- Ge2H2Cl4 in P21/c: HSE06+D3 (remark: doubtful) hole effective mass (harmonic mean over directions) 8.836 mₑ
- Sn2MgO3 in Pmn21, under biaxial strain of +2% in the (001) plane, other dimensions fixed: r2SCAN hole effective mass (harmonic mean over directions) 0.681 mₑ, median energy of optical transitions 4.547 eV, strain energy per atom 2.781 meV atom⁻¹, ⟨σ∥⟩ (tension positive) 1.379 GPa
- C5H4N2O2 in P21/m: HSE12s (remark: doubtful) hole effective mass (harmonic mean over directions) 6.427 mₑ
- Cd3Zn3SSe5 in P3m1: mTASK hole effective mass (harmonic mean over directions) 0.516 mₑ
- monoclinic Ga2S3 in Cc, +3.38% shear strain between [001] and [010]: GLLB-SC hole effective mass (harmonic mean over directions) 0.907 mₑ
- C4HN5 in P21/c, +1% strain applied along the [100] axis: r2SCAN+D3(BJ) hole effective mass (harmonic mean over directions) 5.677 mₑ
- Rb2LaInO4 in P2/m, lattice parameters set to Rb2LaYO4 values: r2SCAN hole effective mass (harmonic mean over directions) 1.635 mₑ, isotropic shear modulus μ (Hill approximation) 33.69 GPa, Hill-averaged Young's modulus 86.49 GPa, ν (Hill average) 0.284, longitudinal wave velocity of the polycrystalline aggregate 4.502 km/s
- ordered AlP0.5As0.5 in Pmn21, +2.4% strain applied along the [010] axis: PBEsol hole effective mass (harmonic mean over directions) 0.359 mₑ, strain energy per atom 4.324 meV atom⁻¹, stress along the uniaxial loading direction (positive for tension) 2.721 GPa
- C7H6N4Te in P-1: r2SCAN+D4 hole effective mass (harmonic mean over directions) 2.838 mₑ
- Ga5Al3Te3Se5 in P3m1, at 1 GPa: r2SCAN+D3(BJ) hole effective mass (harmonic mean over directions) 0.314 mₑ
- MgHgZnSe3 in P63mc, at 6 GPa: vdW-DF-cx hole effective mass (harmonic mean over directions) 0.282 mₑ
- Al3B4N7 in R3m: PBEsol hole effective mass (harmonic mean over directions) 0.955 mₑ
- CaPdO3 in P63/mmc, at 4 GPa: PBEsol hole effective mass (harmonic mean over directions) 1.901 mₑ
- LiTaS3 in Pnma, +3% biaxial strain in the (010) plane, other dimensions held: r2SCAN hole effective mass (harmonic mean over directions) 1.446 mₑ
- C4H9N5 in C2/c, (001)-plane biaxial strain: -1%: SG4 (remark: doubtful) hole effective mass (harmonic mean over directions) 3.469 mₑ
- CuMgAlSe3 in Cm: PBEsol (remark: doubtful) hole effective mass (harmonic mean over directions) 0.802 mₑ
- Ca3SeTe2 in P-3m1: rSCAN hole effective mass (harmonic mean over directions) 0.383 mₑ
- C4H5BrIN3 in P-1: HSE06+D3 (remark: doubtful) hole effective mass (harmonic mean over directions) 6.686 mₑ
- PbCdSe2 in P3m1, at 6 GPa: TM hole effective mass (harmonic mean over directions) 0.749 mₑ
- MgCdBe2S4 in P3m1: r2SCAN hole effective mass (harmonic mean over directions) 0.627 mₑ, isotropic shear modulus μ (Hill approximation) 25.79 GPa, Hill-averaged Young's modulus 69.15 GPa, c11 104.4 GPa, c12 48.01 GPa
- KLaZrSnO6 in I-4, (110)-plane biaxial strain: -1%: r2SCAN (remark: doubtful) hole effective mass (harmonic mean over directions) 1.723 mₑ
- O1-NiO2 in P-3m1, +3% strain applied along the [0001] axis: mTASK hole effective mass (harmonic mean over directions) 3.112 mₑ
- InAl6BN8 in P3m1: PBEsol hole effective mass (harmonic mean over directions) 0.764 mₑ
- C2H2N6O4 in P21/c: LDA (remark: doubtful) hole effective mass (harmonic mean over directions) 7.462 mₑ